Simulation summary

compound, case, method, remark, result
clean amorphous InGaZnO4 surface, "surface Zn atom (bonded to 3 O, and to N of the adsorbate; 1.5 Å below the adsorbate-free surface's top heavy atom) beside intact adsorbed Zr(NMe2)4, coverage 0.86 per nm²", r²SCAN+rVV10, "one small patch, and a learned potential made the glass; partly dissociated, with a bond stretched by over 18%", d_min(Zn–O) 1.96 Å; longest Zn–O bond 2.02 Å; zinc–nitrogen bond distance to the adsorbate 2.05 Å
one F atom replacing one O atom in amorphous In-Ga-Zn oxide (In:Ga:Zn atomic ratio 2:2:1), "at an O site originally bonded to Ga at 1.79 Å, In at 2.10 Å, In at 2.12 Å, Fermi level at the conduction band minimum, against ½F2 and ½O2", DFT (r2SCAN), a learned potential made the glass; not checked against measurements; one site in one model; in a larger cell the conduction band may take its electrons, formation energy in charge state -1 0.91 eV
4-atom W cluster on the clean buckled-dimer Si(100)-p(2×2) surface, lowest flat-lying form, r²SCAN+rVV10, an atom lies within the surface; the flat form isn't level, minimum intra-cluster W-W bond length 2.42 Å; d_min(Si_surf) 2.53 Å; Bader net charge on the supported cluster (positive = electron-deficient) 1.33 e; cluster net spin magnetic moment from Hirshfeld analysis 0.0 μB; cluster/support interaction energy with the isolated cluster kept at its adsorbed geometry (positive for attraction) 14.05 eV
layered hexagonal (held flat) Al0.75Sc0.25N with Ca on 18.8% of the cation sites and compensating vacancies on 6.25% of the N sites, "stress-free, one quasi-random Al27Sc12Ca9N45 cell", HSE06 on r²SCAN+rVV10 geometries, not checked against measurements, total energy difference with respect to the wurtzite phase 26.2 meV per formula unit
the reaction SiClI* → SiI* + Cl* on Si-terminated hexagonal MoSi2(10-11), -, harmonic transition-state theory on rev-vdW-DF2, this method missed its lab check on barriers, "log10 of the reverse rate constant in s⁻¹ at 300 °C, per site at unit coverages 6.5"
"cerium-doped Hf0.25Zr0.75O2 in the polar Pca2_1 phase, Ce on 6.25% of cation sites", "stress-free, one quasi-random Zr23Hf7Ce2O64 cell, lowest unconstrained path found for polarization reversal in 32 formula units", DFT (LDA), not checked against measurements; its saddle is one of uniform reversal, polarisation switching barrier 31.9 meV per formula unit
a-InGaZnO (In:Ga:Zn = 2:3:1), "O atom (neighbours Ga at 1.95 Å (which has 5 O), Zn at 1.99 Å (4 O), In at 2.13 Å (6 O); 3.48 Å from the defect) at an O vacancy (charge 0; the missing O was bonded to 1 In and 2 Ga; nearest metals In at 1.4 Å, Ga at 2.0 Å, Ga at 2.5 Å, Zn at 3.5 Å and Ga at 3.5 Å)", DFT (r2SCAN), such values missed their lab check; a learned potential made the glass, ¹⁷O quadrupolar coupling constant C_Q -2.96 MHz; quadrupole asymmetry parameter η 0.29
Al(N(CH3)2)2Cp/IrAl(110) (Al/Ir termination), -, optB88-vdW//rev-vdW-DF2, the same calculation in rev-vdW-DF2 missed its lab check on binding energies, "adsorption Gibbs free energy ΔG_ads(T, p) at T = 200 °C and p = 10 Pa, harmonic approximation -1.67 eV; adsorption Gibbs free energy ΔG_ads(T, p) at T = 300 °C and p = 10 Pa, harmonic approximation -1.31 eV; adsorption Gibbs free energy ΔG_ads(T, p) at T = 400 °C and p = 10 Pa, harmonic approximation -0.96 eV"